Simulation summary

compound, symmetry, system, theory, remark, result
BaAl2Si2, No. 139, r²SCAN geometry, r²SCAN + spin-orbit coupling, -, average Fermi velocity 6.45 ×10⁵ m/s
Ti2CN, No. 141, hydrogen trapped by the carbon vacancy, PBEsol on rescaled r²SCAN geometries, "not checked against measurements; the lone vacancy reconstructs, with one N atom moved from its own site to a site of C", log10 of the vacancy concentration per host atom required to trap 50% of the H at 100 °C -30.1; log10 of the vacancy concentration per host atom required to trap 50% of the H at 400 °C -16.7; log10 of the vacancy concentration per host atom required to trap 50% of the H at 800 °C -10.6
monoclinic HfO2, P21/c, "interstitial Cu, net spin 1 μB at charge 0 and 0 μB at charge -1", DFT-HSE06, one charge is never the lowest (negative U), "configuration-coordinate difference ΔQ between the q = 0 and q = -1 equilibrium geometries 2.56 amu^½ Å; largest atom displacement on changing charge state, 0/-1 0.15 angstrom"
SiMe3(OMe) adsorbed on bare RuO2(110), -, "coverage 0.85 per nm², reacted: split into SiC3H9 (on O) and CH3O (on Ru), 1 Si-O bond opened", vdW-DF2, the same calculation in r2SCAN+rVV10 missed its lab check; other products may be lower, "reactive chemisorption energy, gas-phase reference (negative = exothermic) -1.93 eV"
Y3Cu4Sn4, No. 71, "crystal structure from r²SCAN, cell edges a, b, c in order of increasing length", r²SCAN + spin-orbit coupling + Boltzmann transport with a constant mean free path, the same calculation in r2SCAN missed its lab check; so anisotropic that a polycrystal's value can lie far from the mean, "Hall carrier density at 295 K from the absolute value of the average Hall coefficient 0.570 ×10²² cm⁻³; μ_Hall/ℓ (T = 295 K, MFP ℓ in nm) 3.24 cm² V⁻¹ s⁻¹"
the gas-phase reaction LaCp2(OH) → LaCp2 + OH, -, -, ωB97M-V//PBE0-D3(BJ), not checked against measurements, bond dissociation enthalpy at 298 K 529.0 kJ mol⁻¹; reaction free energy at 298 K and 1 bar 494 kJ mol⁻¹; reaction free energy at 500 K and 1 bar 469 kJ mol⁻¹; reaction free energy at 700 K and 1 bar 444 kJ mol⁻¹
amorphous In-Ga-Zn oxide (In:Ga:Zn = 2:3:1), -, "Ga atom (bonded to 4 O; 3.59 Å from the defect) at interstitial H (charge -1; as H on metal; nearest metals Zn at 1.6 Å, Ga at 1.9 Å, Zn at 2.3 Å, Ga at 2.8 Å and Ga at 3.0 Å)", DFT-r2SCAN, such values missed their lab check; a learned potential made the glass; usually not the lowest form at this charge, C_Q (e²qQ/h) of ⁷¹Ga 19.5 MHz; electric-field-gradient (EFG) asymmetry η 0.51
germanium-doped P6₃mc GaN with 1.39% substitution on the nitrogen sublattice (6.1×10²⁰ dopant atoms/cm³), -, "regularly spaced neutral dopants, constrained to the pristine r2SCAN cell, no SO coupling", DFT-r2SCAN, not checked against measurements, calculated undoped band-gap energy E_g0 2.326 eV
gaseous NbCl5(CO), -, name: carbonylpentachloroniobium, binary-encounter-Bethe (BEB) theory on Hartree-Fock orbitals with an ωB97M-V threshold, not checked against measurements; Hartree-Fock's electronic state may differ from DFT's, "rate coefficient for ionization by electron impact (Maxwell–Boltzmann distribution, k_BT_e = 2 eV) 2.4e-16 m³/s; rate coefficient for ionization by electron impact (Maxwell–Boltzmann distribution, k_BT_e = 3 eV) 2.6e-15 m³/s; rate coefficient for ionization by electron impact (Maxwell–Boltzmann distribution, k_BT_e = 5 eV) 2.2e-14 m³/s; rate coefficient for ionization by electron impact (Maxwell–Boltzmann distribution, k_BT_e = 10 eV) 1.3e-13 m³/s"
gaseous MoCp2(OH)2, -, name: bis(cyclopentadienyl)dihydroxomolybdenum, binary-encounter-Bethe (BEB) theory on Hartree-Fock orbitals with an ωB97M-V threshold, not checked against measurements; Hartree-Fock's electronic state may differ from DFT's, total electron-impact ionization cross section at 8 eV 0.366 Å²; total electron-impact ionization cross section at 10 eV 1.18 Å²; total electron-impact ionization cross section at 12 eV 2.61 Å²; total electron-impact ionization cross section at 15 eV 5.35 Å²; total electron-impact ionization cross section at 20 eV 11.2 Å²; total electron-impact ionization cross section at 30 eV 20.3 Å²
gas-phase DEA reaction OsO2F2 + e⁻ → OsOF2⁻ + O, -, -, r²SCAN-D4//ωB97X-D3(BJ), not checked against measurements, 0 K thermochemical limit for the reaction 2.91 eV
Y-doped wurtzite Al0.67Sc0.33N with Y on 2.08% of cation sites, -, "zero pressure, one Al31Sc16YN48 SQS, single-domain state", DFT-HSE06, the same calculation in r2SCAN+rVV10 missed its lab check, "piezo coefficient d33 24.2 pm/V; piezo coefficient d31 -8.7 pm/V; piezo coefficient d15 -2.4 pm/V; effective piezoelectric coefficient d33,f of a clamped film along c 12.65 pm/V"
SiF2N(CH3)2/t-MoSi2(112) (Si-terminated), -, -, optB88-vdW//rev-vdW-DF2, the same calculation in rev-vdW-DF2 missed its lab check, "formation energy, gas references CH4, NH3, SiH4, HF and H2 -2.88 eV"
formation of the SbCl2(NH3)⁺/Cl⁻ ion pair in electron collisions with free SbCl3(NH3) molecules, -, -, CCSD(T)//ωB97X-D3(BJ), not checked against measurements, 0 K thermochemical limit for the reaction 6.40 eV
Ta, No. 229, "randomly distributed C interstitials, N_defects/N_sites = 12.0/100", r²SCAN on PBEsol geometries, -, DOS at E_F 0.86 states/(eV atom)
V2AlC MAX phase, No. 194, "(10-10) surface orientation, in-plane transport direction orthogonal to [-12-10], no grain boundaries, purely diffuse surface scattering", r²SCAN + a Boltzmann size-effect model, not checked against measurements; its bulk resistivity comes from a calculation that missed its lab check, square-wire resistivity at 295 K and 5 nm linewidth 134 μΩ cm; square-wire resistivity at 295 K and 10 nm linewidth 96.7 μΩ cm; square-wire resistivity at 295 K and 20 nm linewidth 78.1 μΩ cm
isolated GeO2(001) slab of 2 cation planes built from the α-PbO2-like Pbcn phase, -, "indices based on a 4.3 × 5.3 × 4.8 Å unit cell, bare surfaces", r²SCAN on r²SCAN+rVV10 geometries, "not checked against measurements; the film left that phase as it relaxed, and what it became depends on the search", slab energy in excess of the bulk crystal divided by the total area of both surfaces 1.021 J/m²; energy difference ΔE relative to the bulk tetragonal rutile (P42/mnm) phase 839.0 meV per cation; magnitude of the vacuum-level offset between the two faces 0.00 eV
diamond cubic Si, No. 227, "cadmium in an interstitial position, q = +1, S = 1/2, approximately T_d symmetry", DFT-HSE06, this charge is never the stable one; probably depends on the cell's size, spin population summed over all Cd atoms 0.15 electrons; spin population summed over all Si atoms 0.85 electrons
amorphous HfO2 on amorphous Al2O3, -, O atom (bonded to 1 Al at 1.83 Å and 3 Hf at 2.12 to 2.30 Å; 2.6 Å from the defect's centre; 0.6 Å into the amorphous HfO2 from the interface) at an O vacancy (charge -2; 0.5 Å into the amorphous Al2O3 from the interface) in a stack, PBEsol ΔSCF on HSE06 geometries, atoms' shifts narrowly missed their lab check; one small model of the interface, "O 1s BE shift vs. the same atom without the defect -0.12 eV; initial-state contribution to the O 1s core-level shift relative to the same atom without the defect 0.10 eV; O 1s ΔBE, final-state part (with defect minus without, same atom) -0.22 eV"
gas-phase reaction Co(EtCp)2 → Co(EtCp) + EtCp, -, -, a collision-limit estimate on r²SCAN-D4//PBE0-D3(BJ), not checked against measurements; a ground state's spin is unsure, "upper-bound log10 k(p→∞) at 200 °C, with k in s⁻¹ -21.5; upper-bound log10 k(p→∞) at 300 °C, with k in s⁻¹ -14.1; upper-bound log10 k(p→∞) at 400 °C, with k in s⁻¹ -8.8"
bare RuAl(110), -, "surface Ru atom (bonded to H, 6 Al and 4 Ru, and to As of the adsorbate; 0.1 Å above the adsorbate-free surface's top heavy atom; one of 2 alike) beside reacted AsH3 (split into AsH (on Al and Ru) and 2 × H (on Ru)), coverage 1.00 per nm²", r²SCAN+rVV10, other products may be lower, Ru-H bond distance 1.78 angstrom; shortest Ru-Al bond distance 2.57 angstrom; length of the longest ruthenium–aluminum bond 2.67 angstrom; shortest Ru-Ru bond distance 2.97 angstrom; maximum bond distance r_max(Ru–Ru) 3.06 angstrom; bond length between surface Ru and adsorbate As 2.44 angstrom
AP-stacked bilayer HfS2 along the sliding path from AbC AcB to AbC BaC, -, "8 GPa out-of-plane compression, bottom-to-top site notation, anions capitalized", DFT (LDA), not checked against measurements, a (fixed at the monolayer value) 3.564 angstrom; change in the electrostatic potential rise from the vacuum below to the vacuum above -51.0 mV; switchable 2D sheet polarization (half the size of the change in dipole per area normal to the plane) 0.226 pC/m; sliding energy barrier 50.96 meV per unit cell; area-normalised energy barrier to interlayer sliding 4.631 meV/Å^2; interlayer shear strength 1127 MPa
oxygen vacancy in TaN(001)/amorphous SiO2/TaN(001) capacitor stack with 4.0 nm⁻² of additional oxygen, -, "site in the amorphous SiO2 film with 2 Si bonds, 8.0 Å from the electrode's outermost plane at interface 2, 8.0×10¹³ cm⁻²", LAK, one site in one model; not checked against measurements, E_f at the electrode's E_F (O2 molecule reference) 5.44 eV; relocation energy of oxygen from this site to the nearest interface (negative if favorable) 1.60 eV
substitutional fluorine impurity (F_O) in low-density (4.75 g cm⁻³) amorphous InGaZnO4, -, "O site with initial bond lengths O–Ga 1.84 and 2.02 Å, O–In 2.25 Å, O–Zn 2.35 Å, Fermi level at the CBM, chemical potentials from ½F2 and ½O2", DD-PBE0, a learned potential made the glass; not checked against measurements; one site in one model; includes a lasting rearrangement of the glass, energy of formation for charge state -1 -0.24 eV
BiCl2 + Cl⁺ + 2e⁻ channel in the electron ionization of gas-phase BiCl3, -, -, CCSD(T)//ωB97X-D3(BJ), not checked against measurements, 0 K thermochemical limit for the reaction 15.94 eV
O vacancy with added H near the amorphous Al2O3/amorphous InGaZnO4 interface, -, "d_int = 5.1 Å (in a-Al2O3, from interface #2)", HISS, one site in one model; not checked against measurements, "binding energy of H relative to a free H atom (positive if bound), charge state +1 before and after binding 3.66 eV"
gaseous MnMe(CO)3, -, name: tricarbonyl(methyl)manganese, ωB97X-D3(BJ), a ground state's spin is unsure, Mn Hirshfeld charge 0.20 e; net Hirshfeld charge on the Me ligand -0.15 e; lowest CO ligand charge (Hirshfeld) -0.03 e; max. signed Hirshfeld charge on one CO ligand -0.01 e
zinc-blende BP, No. 216, "substitutional molybdenum on the boron site, defects of charge -1, ignoring scattering from mobile carriers", HSE06 (partly with r²SCAN force constants) + T-matrix and Boltzmann transport, "the same calculation in r2SCAN missed its lab check on dopants that give free carriers; from a small supercell, whose images affect the defect strongly", "lattice thermal conductivity (LTC) with 1 × 10^17 defects/cm^3 at T = 300 K 527 W/(m K); κ_L at 300 K with 1 × 10¹⁸ defects/cm³ 482 W/(m K); phonon thermal conductivity at 300 K and a defect density of 1 × 10¹⁹ cm⁻³ 340 W/(m K); phonon thermal conductivity at 300 K and a defect density of 1 × 10²⁰ cm⁻³ 145 W/(m K); lattice thermal conductivity κ_L (300 K, 1e21 defects/cm³) 44.4 W/(m K)"
clean Ge(001)-(2×1) apart from the reaction site, -, "reaction Br* + H* → HBr(g) (recombinative desorption) at the two atoms of one dimer (Ge-Br and Ge-H), 2.56 nm² slab cell", RPBE//r²SCAN+rVV10, r2SCAN+rVV10 missed its lab check on barriers; no saddle was found, activation energy E_a 1.44 eV
SiGe (F-43m) with C on 3.7% of the Ge sites (8.7×10²⁰ cm⁻³), -, "ordered alloy, periodic array of neutral dopants, at the undoped r2SCAN lattice, no spin-orbit coupling", LAK on r²SCAN geometries, not checked against measurements, electron–dopant scattering potential (rms matrix element × cell volume) for states 1.07 Å⁻¹ apart and 0.12 eV from the band edge 44 eV Å³
amorphous oxide with a metal composition of In:Ga:Zn = 2:2:1, -, "Ga atom (bonded to 4 O; 2.48 Å from the defect) at interstitial H (charge +1; as a hydroxyl; nearest metals Ga at 2.3 Å, Ga at 2.5 Å, Zn at 2.6 Å, In at 2.7 Å and Zn at 3.2 Å)", DFT-r2SCAN, "not checked against measurements; a learned potential made the glass; without the cell's charged background, about 0.2 eV higher per unit of positive charge; with the core hole its sign may differ", initial-state Ga 1s core-level shift (CLS) from the mean Ga binding energy in the defect-free film -0.03 eV; initial-state ΔBE(Ga 1s) vs. the same atom without the defect 0.38 eV
ligand redistribution ZrCl4(g) + Zn(C2H5)2(g) → Zr(C2H5)Cl3(g) + Zn(C2H5)Cl(g), -, -, transition-state theory with Eckart tunneling on ωB97M-V//ωB97X-D3(BJ), "not checked against measurements; overstated, as the saddle lies below the reactants", log10 of the fraction of collisions leading to reaction at 100 °C (high-pressure limit) -3.6; log10 of the fraction of collisions leading to reaction at 200 °C (high-pressure limit) -4.1; log10 of the fraction of collisions leading to reaction at 300 °C (high-pressure limit) -4.4; log10 of the fraction of collisions leading to reaction at 400 °C (high-pressure limit) -4.6